Simulation summary

Calculations on antimony incorporated on the palladium sublattice in high-pressure cubic PdF2 (1 in 8) with r2SCAN yield a density of electronic states g(E) within roughly 0.4 eV on either side of the Fermi level of 0.477 states/eV per atom.
Calculations on a neutral copper vacancy (next to 7 Au, 4 Cu and 1 Pt) in PtAu5Cu6 (Immm, orthorhombic) (36-atom cell) with HISS yield a density of electronic states g(E) within roughly 0.4 eV on either side of the Fermi level of 0.182 states/eV per atom.
With LDA, we obtain for molybdenum incorporated on the cobalt sublattice in CoNiSi (Pnma, orthorhombic) (1 in 8) a density of electronic states g(E) within roughly 0.4 eV on either side of the Fermi level of 0.836 states/eV per atom.
With r2SCAN+SOC, we obtain for Nb6RuIn (Pm-3) a density of electronic states g(E) within roughly 0.4 eV on either side of the Fermi level of 0.727 states/eV per atom.
With HSE06, we obtain for Zr substituting for Hf in VHf2TaC4 (R-3m) (1 in 8) a density of electronic states g(E) within roughly 0.4 eV on either side of the Fermi level of 0.252 states/eV per atom.
With r2SCAN, we obtain for a neutral Ru vacancy (next to 5 Pt and 7 Ru) in Ru5Pt3 (Cmm2) (32-atom cell) a density of electronic states g(E) within roughly 0.4 eV on either side of the Fermi level of 1.133 states/eV per atom.
With optB86b-vdW, we obtain for Ir2Si (Pnma, orthorhombic) a density of electronic states g(E) within roughly 0.4 eV on either side of the Fermi level of 0.493 states/eV per atom.
With vdW-DF-cx, we obtain for cobalt incorporated on the iron sublattice (next to 4 Al, 6 Fe and 4 Si) in Fe3AlSi2 (P4/mmm, tetragonal) (1 in 12) a density of electronic states g(E) within roughly 0.4 eV on either side of the Fermi level of 0.509 states/eV per atom.
Calculations on ZrW2 (P63/mmc, hexagonal) with LDA (VWN) yield a density of electronic states g(E) within roughly 0.4 eV on either side of the Fermi level of 0.620 states/eV per atom.
Calculations on scandium incorporated on the nickel sublattice in LaNiO3 (R-3c, rhombohedral) (1 in 8) with r2SCAN yield a density of electronic states g(E) within roughly 0.4 eV on either side of the Fermi level of 0.109 states/eV per atom, a spin polarization near E_F of 92.72 %, a total spin magnetic moment of the cell of 7 Bohr magnetons and a maximum spin magnetic moment on a single atom of 1.237 Bohr magnetons.
Calculations on U2Co3Si (P63/mmc) with HSE06 yield a density of electronic states g(E) within roughly 0.4 eV on either side of the Fermi level of 0.418 states/eV per atom, a spin polarization near E_F of 11.72 % and a maximum spin magnetic moment on a single atom of 0.812 Bohr magnetons.
With HLE17, we obtain for ZrAuCu2Ni2 (Imm2, orthorhombic) (remark: doubtful: the average over energy may be far from the value at the Fermi level itself, and can even change the other way) a density of electronic states g(E) within roughly 0.4 eV on either side of the Fermi level of 0.493 states/eV per atom.
Calculations on a neutral N interstitial in ZrWN (P4/nmm) (24-atom cell) with HSE06 yield a density of electronic states g(E) within roughly 0.4 eV on either side of the Fermi level of 0.500 states/eV per atom.
With TM, we obtain for HfNi6Sn (P4/mmm, tetragonal) (remark: doubtful: the average over energy may be far from the value at the Fermi level itself, and can even change the other way) a density of electronic states g(E) within roughly 0.4 eV on either side of the Fermi level of 0.594 states/eV per atom.
With LDA, we obtain for tin incorporated on the aluminum sublattice (site 2 of 3) in La2Au3GaAl4 (P-4m2, tetragonal) (25% Sn) a density of electronic states g(E) within roughly 0.4 eV on either side of the Fermi level of 0.371 states/eV per atom.
Calculations on indium incorporated on the aluminum sublattice in SrNi3Al2 (P6/mmm, hexagonal) (1 in 12) with PBEsol yield a density of electronic states g(E) within roughly 0.4 eV on either side of the Fermi level of 0.454 states/eV per atom.
With r2SCAN, we obtain for a neutral arsenic-on-phosphorus antisite (site 1 of 2) in ordered Ta0.5Nb0.5As0.5P0.5 (P1, triclinic) (24-atom cell) a density of electronic states g(E) within roughly 0.4 eV on either side of the Fermi level of 0.195 states/eV per atom.
With r2SCAN, we obtain for C substituting for N (next to 6 Nb) in Nb3MoN4 (P-6m2) (6.25% C) a density of electronic states g(E) within roughly 0.4 eV on either side of the Fermi level of 0.319 states/eV per atom.
Calculations on a neutral tin-on-tantalum antisite in TaFe2Sn (Fm-3m, cubic) (32-atom cell) with r2SCAN (remark: not the ground state) yield a density of electronic states g(E) within roughly 0.4 eV on either side of the Fermi level of 0.844 states/eV per atom, a spin polarization near E_F of -43.94 %, a total spin magnetic moment of the cell of 25.73 Bohr magnetons and a maximum spin magnetic moment on a single atom of 2.214 Bohr magnetons.
Calculations on UPdGa (P31m) with r2SCAN yield a density of electronic states g(E) within roughly 0.4 eV on either side of the Fermi level of 1.047 states/eV per atom, a spin polarization near E_F of 53.12 % and a maximum spin magnetic moment on a single atom of 2.361 Bohr magnetons.
With r2SCAN, we obtain for tin incorporated on the nickel sublattice (site 1 of 2) in BaNi4O8 (R-3m, rhombohedral) (1 in 8) (remark: doubtful: the cells may differ in a second way, such as a distortion that only some of them made, so their differences needn't come from the stated change) a density of electronic states g(E) within roughly 0.4 eV on either side of the Fermi level of 0.312 states/eV per atom and a spin polarization near E_F of 81.89 %.
Calculations on Ta2WSnS8 (P1, triclinic) with HSE06 yield a density of electronic states g(E) within roughly 0.4 eV on either side of the Fermi level of 0.282 states/eV per atom.
Calculations on Ni6AuAg3In2 (P3m1, trigonal) with r2SCAN yield a density of electronic states g(E) within roughly 0.4 eV on either side of the Fermi level of 1.035 states/eV per atom.
Calculations on gold incorporated on the silver sublattice in MgY2Ag (Fm-3m, cubic) (1 in 8) with rVV10 yield a density of electronic states g(E) within roughly 0.4 eV on either side of the Fermi level of 1.076 states/eV per atom.
Calculations on vanadium incorporated on the ruthenium sublattice in LiAg3Ru2O6 (C2/m, monoclinic) (1 in 6) with r2SCAN yield a density of electronic states g(E) within roughly 0.4 eV on either side of the Fermi level of 0.201 states/eV per atom, a spin polarization near E_F of -71.00 %, a total spin magnetic moment of the cell of 11 Bohr magnetons and a maximum spin magnetic moment on a single atom of 1.320 Bohr magnetons.
With MS-PBEl, we obtain for K3ZnF6 (I4/m, tetragonal) a density of electronic states g(E) within roughly 0.4 eV on either side of the Fermi level of 0.560 states/eV per atom.
Calculations on ZrTa5Ru6 (P2/m) with PBEsol yield a density of electronic states g(E) within roughly 0.4 eV on either side of the Fermi level of 0.703 states/eV per atom, a Hill shear modulus of 84.43 GPa, an E_VRH of 228.5 GPa, a Hill-averaged Poisson ratio of 0.353, a v_L (polycrystal) of 5.128 km/s and a transverse acoustic velocity v_T in polycrystalline form of 2.443 km/s.
Calculations on GeP (R-3m, rhombohedral) with rev-vdW-DF2 yield a density of electronic states g(E) within roughly 0.4 eV on either side of the Fermi level of 0.080 states/eV per atom.
With r2SCAN+SOC, we obtain for the neutral hydrogen interstitial in Ga5AlSn (P4/mmm, tetragonal) (28-atom cell) a density of electronic states g(E) within roughly 0.4 eV on either side of the Fermi level of 0.341 states/eV per atom.
Calculations on ScZnVO4 (Imma, orthorhombic) with r2SCAN+D3(BJ)-ATM (remark: doubtful: the cell's symmetry or starting geometry may have kept it from a lower structure) yield a density of electronic states g(E) within roughly 0.4 eV on either side of the Fermi level of 0.249 states/eV per atom.
Calculations on a neutral Ag vacancy in Pd5Ag2Bi (C2/m) (32-atom cell) with optPBE-vdW yield a density of electronic states g(E) within roughly 0.4 eV on either side of the Fermi level of 0.438 states/eV per atom.
With HSE06, we obtain for a neutral Cu vacancy in Pd5Au2Cu (I4/mmm) (32-atom cell) a density of electronic states g(E) within roughly 0.4 eV on either side of the Fermi level of 0.599 states/eV per atom.